Computed values

Crystal & Space group & Theory & Remark & Result \\
\hline
orthorhombic titanium molybdenum carbide TiMoC & Pmn21 & PET-OMAD-S (machine-learned potential) & - & polycrystalline shear modulus in the Voigt-Reuss-Hill approximation 108.2 GPa; isotropic Young's modulus in the Voigt–Reuss–Hill (VRH) scheme 279.3 GPa; ν (Hill average) 0.291; longitudinal wave velocity of the polycrystalline aggregate 7.210 km/s; polycrystalline shear wave velocity 3.916 km/s; Debye characteristic temperature from elastic data 564.7 K \\
orthorhombic niobium germanide NbGe2 & Fddd & PET-OMat-S (machine-learned potential) & - & polycrystalline shear modulus in the Voigt-Reuss-Hill approximation 91.38 GPa; isotropic Young's modulus in the Voigt–Reuss–Hill (VRH) scheme 225.6 GPa; ν (Hill average) 0.235; longitudinal wave velocity of the polycrystalline aggregate 5.753 km/s; polycrystalline shear wave velocity 3.388 km/s; Debye characteristic temperature from elastic data 438.6 K \\
tetragonal silver indium tin telluride AgInSnTe4 & I-4 & DFT-PBEsol & - & polycrystalline shear modulus in the Voigt-Reuss-Hill approximation 14.95 GPa; isotropic Young's modulus in the Voigt–Reuss–Hill (VRH) scheme 38.15 GPa; stiffness matrix element C11 40.40 GPa; stiffness matrix element C12 22.36 GPa; stiffness matrix element C13 22.18 GPa; stiffness matrix element C33 41.11 GPa \\
tetragonal Pd-Fe-Ag compound Pd3FeAg2 & P4/mmm & EAM (force field) & doubtful: it relaxed to a cell whose proportions differ from the given one's by over 8% & polycrystalline shear modulus in the Voigt-Reuss-Hill approximation 43.12 GPa; isotropic Young's modulus in the Voigt–Reuss–Hill (VRH) scheme 118.0 GPa; stiffness matrix element C11 234.7 GPa; stiffness matrix element C12 97.24 GPa; stiffness matrix element C13 132.2 GPa; stiffness matrix element C33 163.5 GPa \\
orthorhombic BeCd4SeTe4 & Imm2 & PET-OMat-S (machine-learned potential) & - & polycrystalline shear modulus in the Voigt-Reuss-Hill approximation 15.44 GPa; isotropic Young's modulus in the Voigt–Reuss–Hill (VRH) scheme 41.00 GPa; ν (Hill average) 0.328; longitudinal wave velocity of the polycrystalline aggregate 3.325 km/s; polycrystalline shear wave velocity 1.683 km/s; Debye characteristic temperature from elastic data 177.1 K \\
hexagonal tungsten arsenide WAs2 & P63/mmc & MACE-MPA-0 (machine-learned potential) & doubtful: it relaxed to a cell whose proportions differ from the given one's by over 8% & polycrystalline shear modulus in the Voigt-Reuss-Hill approximation 34.00 GPa; isotropic Young's modulus in the Voigt–Reuss–Hill (VRH) scheme 93.10 GPa; stiffness matrix element C11 173.5 GPa; stiffness matrix element C12 43.15 GPa; stiffness matrix element C13 106.1 GPa; stiffness matrix element C33 300.9 GPa \\
HfZrGa & P63/mmc & PET-OMat-S (machine-learned potential) & - & polycrystalline shear modulus in the Voigt-Reuss-Hill approximation 57.23 GPa; isotropic Young's modulus in the Voigt–Reuss–Hill (VRH) scheme 145.9 GPa; stiffness matrix element C11 190.6 GPa; stiffness matrix element C12 91.75 GPa; stiffness matrix element C13 58.84 GPa; stiffness matrix element C33 175.5 GPa \\
monoclinic CaNa2SiSTe3 & Cm & PET-OMat-S (machine-learned potential) & - & polycrystalline shear modulus in the Voigt-Reuss-Hill approximation 6.08 GPa; isotropic Young's modulus in the Voigt–Reuss–Hill (VRH) scheme 16.63 GPa; ν (Hill average) 0.367; longitudinal wave velocity of the polycrystalline aggregate 2.772 km/s; polycrystalline shear wave velocity 1.271 km/s; Debye characteristic temperature from elastic data 138.5 K \\
trigonal Ti5MoCN5 & P3m1 & SevenNet-0 (machine-learned potential) & - & polycrystalline shear modulus in the Voigt-Reuss-Hill approximation 111.8 GPa; isotropic Young's modulus in the Voigt–Reuss–Hill (VRH) scheme 295.9 GPa; stiffness matrix element C11 427.7 GPa; stiffness matrix element C12 189.8 GPa; stiffness matrix element C13 224.3 GPa; stiffness matrix element C33 375.5 GPa \\
tetragonal lutetium zirconium indium oxide Lu2ZrInO & P4/mmm & MACE-MPA-0 (machine-learned potential) & - & polycrystalline shear modulus in the Voigt-Reuss-Hill approximation 50.35 GPa; isotropic Young's modulus in the Voigt–Reuss–Hill (VRH) scheme 128.6 GPa; stiffness matrix element C11 141.2 GPa; stiffness matrix element C12 61.49 GPa; stiffness matrix element C13 74.62 GPa; stiffness matrix element C33 169.5 GPa \\
rhombohedral ordered Si1.5Sn0.5O3 & R-3m & DFT-r2SCAN & - & polycrystalline shear modulus in the Voigt-Reuss-Hill approximation 83.40 GPa; isotropic Young's modulus in the Voigt–Reuss–Hill (VRH) scheme 208.3 GPa; ν (Hill average) 0.249; longitudinal wave velocity of the polycrystalline aggregate 7.586 km/s; polycrystalline shear wave velocity 4.388 km/s \\
tetragonal KGaGeSe4 & I-4 & PET-OMAD-S+D3(BJ) (machine-learned potential) & - & polycrystalline shear modulus in the Voigt-Reuss-Hill approximation 10.03 GPa; isotropic Young's modulus in the Voigt–Reuss–Hill (VRH) scheme 25.85 GPa; stiffness matrix element C11 42.03 GPa; stiffness matrix element C12 12.88 GPa; stiffness matrix element C13 12.98 GPa; stiffness matrix element C33 26.52 GPa \\
hexagonal Ba-Cd-Pb compound BaCdPb & P63/mmc & DFT-HSE06 & - & polycrystalline shear modulus in the Voigt-Reuss-Hill approximation 21.74 GPa; isotropic Young's modulus in the Voigt–Reuss–Hill (VRH) scheme 51.97 GPa; stiffness matrix element C11 76.05 GPa; stiffness matrix element C12 18.82 GPa; stiffness matrix element C13 15.51 GPa; stiffness matrix element C33 30.03 GPa \\
monoclinic In4BNP4 & Cm & PET-OMAD-S (machine-learned potential) & - & polycrystalline shear modulus in the Voigt-Reuss-Hill approximation 37.93 GPa; isotropic Young's modulus in the Voigt–Reuss–Hill (VRH) scheme 98.48 GPa; Γ-point frequency of the computational cell's topmost phonon branch 909.3 cm⁻¹; ν (Hill average) 0.298; longitudinal wave velocity of the polycrystalline aggregate 5.102 km/s; polycrystalline shear wave velocity 2.736 km/s \\
tetragonal potassium indium chloride KInCl4 & I41/a & PET-MAD-S 1.6 (machine-learned potential) & - & polycrystalline shear modulus in the Voigt-Reuss-Hill approximation 6.54 GPa; isotropic Young's modulus in the Voigt–Reuss–Hill (VRH) scheme 17.08 GPa; stiffness matrix element C11 25.20 GPa; stiffness matrix element C12 11.78 GPa; stiffness matrix element C13 10.04 GPa; stiffness matrix element C33 19.65 GPa \\
orthorhombic Mn-Zn-Ga-Pb compound Mn4Zn3GaPb4 & Amm2 & PET-OMat-S (machine-learned potential) & not the ground state & polycrystalline shear modulus in the Voigt-Reuss-Hill approximation 26.55 GPa; isotropic Young's modulus in the Voigt–Reuss–Hill (VRH) scheme 65.83 GPa; ν (Hill average) 0.240; longitudinal wave velocity of the polycrystalline aggregate 2.886 km/s; polycrystalline shear wave velocity 1.689 km/s; Debye characteristic temperature from elastic data 207.0 K \\
monoclinic In2Al4AsPSb4 & Cm & PET-MAD-S 1.6 (machine-learned potential) & - & polycrystalline shear modulus in the Voigt-Reuss-Hill approximation 26.73 GPa; isotropic Young's modulus in the Voigt–Reuss–Hill (VRH) scheme 68.79 GPa; Γ-point frequency of the computational cell's topmost phonon branch 345.6 cm⁻¹; enthalpy of mixing ΔH_mix from the P3m1 end members InAl2PSb2 and InAl2AsSb2 -0.444 meV atom⁻¹; ν (Hill average) 0.287; theoretical Vickers hardness (H_v, empirical model) 4.036 GPa \\
monoclinic BeCdZnTe2Se & C2 & PET-OMat-S+D3(BJ) (machine-learned potential) & - & polycrystalline shear modulus in the Voigt-Reuss-Hill approximation 22.77 GPa; isotropic Young's modulus in the Voigt–Reuss–Hill (VRH) scheme 59.76 GPa; ν (Hill average) 0.312; longitudinal wave velocity of the polycrystalline aggregate 3.871 km/s; polycrystalline shear wave velocity 2.023 km/s; Debye characteristic temperature from elastic data 227.7 K \\
CuAu2Zn & P4/mmm & MACE-MPA-0 (machine-learned potential) & - & polycrystalline shear modulus in the Voigt-Reuss-Hill approximation 24.14 GPa; isotropic Young's modulus in the Voigt–Reuss–Hill (VRH) scheme 67.99 GPa; stiffness matrix element C11 165.5 GPa; stiffness matrix element C12 83.72 GPa; stiffness matrix element C13 120.8 GPa; stiffness matrix element C33 132.3 GPa \\
tetragonal magnesium cadmium mercury telluride MgCd2HgTe4 & I-42m & PET-OMAD-S (machine-learned potential) & - & polycrystalline shear modulus in the Voigt-Reuss-Hill approximation 10.95 GPa; isotropic Young's modulus in the Voigt–Reuss–Hill (VRH) scheme 29.97 GPa; stiffness matrix element C11 46.17 GPa; stiffness matrix element C12 34.05 GPa; stiffness matrix element C13 33.91 GPa; stiffness matrix element C33 46.45 GPa \\
orthorhombic ordered In0.5Al0.5Se & Pnma & PET-OMat-S (machine-learned potential) & - & polycrystalline shear modulus in the Voigt-Reuss-Hill approximation 8.09 GPa; isotropic Young's modulus in the Voigt–Reuss–Hill (VRH) scheme 19.81 GPa; ν (Hill average) 0.225; longitudinal wave velocity of the polycrystalline aggregate 2.331 km/s; polycrystalline shear wave velocity 1.389 km/s; Debye characteristic temperature from elastic data 147.8 K \\
monoclinic Sr3Ca5N4F4 & Cm & DFT-HSE06 & - & polycrystalline shear modulus in the Voigt-Reuss-Hill approximation 36.50 GPa; isotropic Young's modulus in the Voigt–Reuss–Hill (VRH) scheme 91.38 GPa; Γ-point frequency of the computational cell's topmost phonon branch 509.0 cm⁻¹; enthalpy of mixing ΔH_mix from the Fd-3m end members Sr2NF and Ca2NF 19.28 meV atom⁻¹; ν (Hill average) 0.252; longitudinal wave velocity of the polycrystalline aggregate 5.505 km/s \\
cubic Sr-Ca-Ag-Bi compound SrCaAgBi & F-43m & PET-OMAD-S (machine-learned potential) & - & polycrystalline shear modulus in the Voigt-Reuss-Hill approximation 20.47 GPa; isotropic Young's modulus in the Voigt–Reuss–Hill (VRH) scheme 51.65 GPa; stiffness matrix element C11 66.84 GPa; stiffness matrix element C12 20.71 GPa; stiffness matrix element C44 18.91 GPa; ν (Hill average) 0.262 \\
tetragonal hafnium indium selenide HfInSe & P4/nmm & MACE-MPA-0 (machine-learned potential) & - & polycrystalline shear modulus in the Voigt-Reuss-Hill approximation 26.31 GPa; isotropic Young's modulus in the Voigt–Reuss–Hill (VRH) scheme 71.75 GPa; stiffness matrix element C11 102.5 GPa; stiffness matrix element C12 98.60 GPa; stiffness matrix element C13 49.98 GPa; stiffness matrix element C33 192.2 GPa \\